DFT results

Compound, Space group, Functional, Volume [Å³ per atom]
N2Ta3V, P3m1, PET-OMat-S (machine-learned potential), 12.8